{"formula": "In3Al3N2As4", "sg": "P3m1", "case": "Ge substituting for As (site 3 of 4), 1 in 12", "xc": "r²SCAN+SOC", "density of states within about 0.4 eV of the Fermi level [states/eV per atom]": 0.117}